{"compound": "rhombohedral NaScPb2O6", "space_group": "R3", "method": "PBEsol", "volume per atom [Å³ per atom]": 13.3}
{"compound": "tetragonal Ag6GeSO8", "space_group": "I41/amd", "system": "-1% biaxial strain parallel to (001)", "method": "MS-PBEl", "energy relative to the unstrained structure [meV atom⁻¹]": 0.945, "avg. in-plane stress (+ = tension) [GPa]": -0.831}
{"compound": "hexagonal ordered ScP0.5Sb0.5", "space_group": "P63/mmc", "method": "PBEsol", "D(E) averaged from about 0.2 eV below to about 0.2 eV above E_F [states/eV per atom]": 0.458, "isotropic shear modulus μ (Hill approximation) [GPa]": 36.93, "aggregate Young's modulus Y (VRH) [GPa]": 96.68, "stiffness matrix element C11 [GPa]": 107.2, "stiffness matrix element C12 [GPa]": 55.01, "stiffness matrix element C13 [GPa]": 82.07}
{"compound": "monoclinic C10H6Tl2F4N4", "space_group": "C2/m", "system": "at a pressure of 1 GPa", "method": "HSE06+D3(BJ)", "calculated electronic band gap [eV]": 2.96}
{"compound": "orthorhombic La2HfSn2", "space_group": "Immm", "method": "PBEsol", "D(E) averaged from about 0.2 eV below to about 0.2 eV above E_F [states/eV per atom]": 0.927, "isotropic shear modulus μ (Hill approximation) [GPa]": 38.32, "aggregate Young's modulus Y (VRH) [GPa]": 97.07, "Hill-averaged Poisson ratio": 0.267, "polycrystalline longitudinal sound velocity [km/s]": 3.892, "polycrystalline shear wave velocity [km/s]": 2.195}
{"compound": "α-SrSiO3", "space_group": "C2/c", "system": "-1% biaxial strain in the (010) plane", "method": "HSE06", "calculated smallest direct gap [eV]": 6.523}
{"compound": "rhombohedral CsTaH6", "space_group": "R-3", "method": "PET-MAD-S 1.6 (machine-learned potential)", "remark": "doubtful", "B_0 [GPa]": 8}
{"compound": "Ti2Ni4AlGa", "space_group": "P4/mmm", "method": "MS1", "remark": "doubtful: the cell isn't fully relaxed", "D(E) averaged from about 0.2 eV below to about 0.2 eV above E_F [states/eV per atom]": 0.852}
{"compound": "orthorhombic Al5Sb3Te3", "space_group": "Pmm2", "system": "+1.5% biaxial strain parallel to (001)", "method": "r2SCAN", "volume per atom [Å³ per atom]": 31.6}
{"compound": "tetragonal CrCo2Ge", "space_group": "P4/mmm", "system": "at a pressure of 4 GPa", "method": "MS-B86bl", "D(E) averaged from about 0.2 eV below to about 0.2 eV above E_F [states/eV per atom]": 0.340, "average electron speed at the Fermi level [10⁵ m/s]": 3.307, "spin polarization near the Fermi level [%]": 94.88, "largest local magnetic moment (spin contribution) [Bohr magnetons]": 2.158}
{"compound": "trigonal Ga3Se2S", "space_group": "P3m1", "system": "-0.75% biaxial strain parallel to (0001)", "method": "TASK", "orientationally averaged effective hole mass (harmonic average) [m₀]": 0.571}
{"compound": "trigonal GeSn11", "space_group": "P31m", "system": "shear strain of +1.5% between the [0001] and [1-100] directions", "method": "GFN1-xTB (tight binding)", "energy relative to the unstrained structure [meV atom⁻¹]": 0.403, "τ_shear [GPa]": 0.253}